DFT results

Al3 Cu1 O6 (R3, No. 146) was studied in r²SCAN, where its calculated minimum vertical gap between the valence and conduction bands equals 1.71 eV.